Sr2(O2)Cl2 (space group C2/m, no. 12) / DFT-HSE06 / calculated band gap Eg 5.37 eV
Li3CuO2 (space group R32, no. 155) / DFT-r2SCAN / magnetic moment per atom 0.00 μ_B/atom